Computed values

Q: What does LAK on r²SCAN geometries give for an O atom (bonded to 4 In; 3.99 Å from the defect) at interstitial H (charge +1; as a hydroxyl; nearest metals Zn at 2.2 Å, Zn at 2.3 Å, In at 2.4 Å, Zn at 2.8 Å and In at 2.9 Å) in indium zinc oxide (amorphous, 1 In per 1 Zn) (remark: such values missed their lab check; a learned potential made the glass)?
A: The C_Q(¹⁷O) is 2.29 MHz.

Q: What does DFT (r2SCAN) give for an O atom (neighbours Zn at 1.95 Å (which has 4 O), Zn at 2.03 Å (4 O), Zn at 2.10 Å (4 O), In at 2.12 Å (4 O); 2.12 Å from the defect) at an O vacancy (charge +2; the missing O was bonded to 2 In and 2 Zn; nearest metals Zn at 2.0 Å, Zn at 2.4 Å, In at 2.4 Å, In at 2.7 Å and Zn at 3.0 Å) in amorphous oxide with a metal composition of In:Ga:Zn = 5:1:6 (remark: such values missed their lab check; a learned potential made the glass)?
A: The C_Q(¹⁷O) is -1.49 MHz and the electric field gradient asymmetry parameter is 0.10.